a-Si3N4 with 4.3 NH2/nm² and 4.3 NH/nm², etch step (*N)3SiF + HF(g) → (*N)2SiF2 + *NH (HF breaking the Si-N back bond), reacting Si: initial d(Si-F) = 1.60 Å, d(Si-N) = 1.73, 1.76, 1.78 Å, 1.78 Å bond broken, 1.16 nm² supercell / RPBE//r2SCAN+rVV10 (remark: not checked against measurements; its edge-sharing tetrahedra may be unusually reactive; one patch of a glass that a learned potential made; one site of one small amorphous model; the surface is metastable, as it has a lower form) / E_rxn (product minus isolated reactants): -1.57 eV
hydrogen atom transfer from adsorbed 1,3-cyclohexadiene to the Mo(110) surface to leave the adsorbed CH2CHCHCHCHCH ring, chd: 1,3-cyclohexadiene / r2SCAN+rVV10//rev-vdW-DF2 (remark: not checked against measurements) / reaction energy for separately adsorbed reactants and products: -0.64 eV
elementary step cyclo[CH(SiI)CHCHCHCH]* → c-C5H5* + SiI* on the nickel-terminated δ-Ni2Si(100) surface (cell with b < a < c) / RPBE//rev-vdW-DF2 (remark: not checked against measurements; a bond is so stretched that an adsorbate may be little more than its pieces) / reaction energy for separately adsorbed reactants and products: 0.00 eV
reaction Ru(C6H6)(chd)* → Ru(cyclo[CCHCHCHCHCH])(chd)* + H* on Ru(0001) precovered with 1.3 C6H6 per nm², 1.59 nm² cell, chd: 1,3-cyclohexadiene / RPBE//rev-vdW-DF2 (remark: this method puts whole depositions too far uphill) / reaction energy for separately adsorbed reactants and products: -1.37 eV
*SiF3I → *SiF2I + *F on CoSi2(111) (Si-terminated) / optB88-vdW//rev-vdW-DF2 (remark: not checked against measurements) / reaction energy for separately adsorbed reactants and products: -0.47 eV
the reaction BHOCH(CH2N(CH3)2)(CH3)* → dmap* + BH* on Cu(111), dmap: 1-dimethylamino-2-propoxide / r2SCAN+rVV10//rev-vdW-DF2 (remark: not checked against measurements) / reaction energy for separately adsorbed reactants and products: 0.92 eV
Si(100)-(2×1) slab fully H-capped at the dimers, one H per dimer atom, etch step (*Si)2SiF2 + F(g) → (*Si)SiF3 + *Si• (F• breaking the Si-Si back bond; once the site has reacted with 1 HF), lateral cell area of 1.18 nm² / r2SCAN+rVV10 (remark: not checked against measurements; the path was followed in a higher electronic state) / energy change from the separated reactants to the product: -4.03 eV
bare WC(0001), ending in W, reaction MoCl5 → MoCl4* + Cl*, lateral cell area: 0.88 nm² / optB88-vdW//r2SCAN+rVV10 (remark: not checked against measurements) / reaction energy to the adsorbed products relative to the separated reactants (annealed surface): -6.32 eV
scission of surface-bound Ti(CH3)Cl into surface-bound TiCl and CH3 on the N/Ti termination of TiN(100) / r2SCAN+rVV10//rev-vdW-DF2 (remark: this method puts whole depositions too far uphill) / reaction energy for separately adsorbed reactants and products: 1.34 eV
otherwise H-covered InN(0001)-2×2 with N adatoms, reaction NH2* + H* → NH3(g) (recombinative desorption) at an adatom and the nearest rest atom (N-H and In-NH2), 1.30 nm² cell / RPBE//r2SCAN+rVV10 (remark: not checked against measurements; a structure isn't fully relaxed) / overall reaction energy, products separated: 1.91 eV / E_des of the gaseous product: 0.60 eV
porous organosilicate glass (SiCOH) with two methyl groups to three Si (modelled as Si27C18O45H54), reaction Si-CH3 + NH3 → Si-NH2 + CH4 of one molecule with one Si-CH3 bond, mean over 3 typical bonds / PBE0-D3(BJ) on r2SCAN+rVV10 geometries (remark: the same calculation in r2SCAN+rVV10 missed its lab check on reaction energies; the glass is a bond-switching model) / reaction energy E_rxn (w.r.t. the isolated molecule and bare glass, by-product outgassed, negative if downhill): -0.61 eV
the reaction Al(iPr-amd)Cl2* → Al(iPr-amd)Cl* + Cl* on Al/Ni-terminated NiAl(110), iPr-amd: N,N'-diisopropylacetamidinate / r2SCAN+rVV10//rev-vdW-DF2 (remark: this method puts whole depositions too far uphill) / reaction energy for separately adsorbed reactants and products: -0.17 eV
H2O* + Cl* → HCl* + OH* on CoAl(110) (Al/Co termination) / rev-vdW-DF2 (remark: not checked against measurements) / reaction energy for separately adsorbed reactants and products: 0.87 eV
2×1-reconstructed clean Si(001), reaction As (second layer) + Si (top layer) → As (top layer) + Si (second layer) (direct exchange between the top two layers; the two bonded atoms swap places directly, with no adatom or vacancy to help), 2.36 nm² slab cell / RPBE//r2SCAN+rVV10 (remark: not checked against measurements; a bare dimer is flat rather than buckled in some state) / ΔE_rxn: -0.87 eV
CH3CNC(CH2)CH2(a) → CH2C(CH2)NCCH2(a) + H(a) on the Al-terminated (001) face of θ-CuAl2 / r2SCAN+rVV10//rev-vdW-DF2 (remark: not checked against measurements; the surface itself rearranges) / reaction energy for separately adsorbed reactants and products: 0.21 eV
amorphous SiO2 surface bearing 4.1 OH groups per nm², reaction Ru(PhEt)(Et-chd) → Ru(PhEt)* + Et-chd (Ru(PhEt)(Et-chd) = (1-ethyl-1,4-cyclohexadiene)(ethylbenzene)ruthenium) at a full inhibitor layer of bis(dimethylamino)dimethylsilane (bound by SiMe2(NMe2)2 + H* → SiC4H12N* + C2H7N; 2.1 per nm²), lateral cell area: 1.45 nm² / optB88-vdW//r2SCAN+rVV10 (remark: not checked against measurements; a spectator ligand has slipped on or left its metal; one patch of a glass that a learned potential made; other bonds change too; the slab has a lower form) / reaction energy to the fully separated products, referenced to the separated reactants: 2.09 eV